Simulation summary

Q: What does r2SCAN meta-GGA give for BaHfSe3 in I4/mcm, tetragonal?
A: The conduction-band effective mass is 0.32 m_0.

Task: estimate the HISS result for TiCo2Ge in P4/mmm (remark: doubtful: a missing or small moment may come from starting with too little spin, or none).
Answer: N(E) within ~0.4 eV of EF 0.366 states/eV per atom

Q: What does HSE06 hybrid DFT give for Al3SSe2 in C2/m, monoclinic (Immm order)?
A: The N(E) within ~0.4 eV of EF is 0.327 states/eV per atom.

Q: What does DFT (PBEsol) give for AlGeHSr in P3m1, trigonal (-1% biaxial strain in the (10-10) plane)?
A: The cell volume per atom is 18.5 Å³ per atom.

Task: estimate the B1WC result for AlIrSrTi in F-43m, cubic.
Answer: calculated band gap 1.09 eV

Task: estimate the DFT-LDA result for C5H6N2Se4 in P-1, triclinic (at 6 GPa).
Answer: N(E) within ~0.4 eV of EF 0.081 states/eV per atom

Task: estimate the r2SCAN meta-GGA result for Sr2Ge3S8 in C2/m.
Answer: conduction-band effective mass 0.68 m_0

Task: estimate the DFT-LDA result for Pb4SSe2Te in R3m (R3m order with 30% unlike pairs) (remark: doubtful: it includes the strain energy of another functional's geometry).
Answer: configurational energy relative to the ordered R3m structure containing 20% unlike pairs 0.226 meV per atom

Q: What does PET-OMat-S (machine-learned potential) give for Co2Mn3Ni7 in Pmmm, orthorhombic?
A: The lowest ω_opt(Γ) (< 0 if imaginary) is 112.0 cm-1.

Q: What does HSE06 hybrid DFT give for Rb2MgZn2S4 in C2/m?
A: The calculated minimum vertical band gap is 3.878 eV.

Task: estimate the MACE-MPA-0 (machine-learned potential) result for Na2HfTaO6 in P4/mmm.
Answer: incompressibility 157 GPa

Q: What does PET-MAD-S 1.6 (machine-learned potential) give for Cu2SiTe3 in Cm, monoclinic (Cm order)?
A: The S-wave velocity of the polycrystalline material is 1.859 km/s and the θD^el is 209.2 K.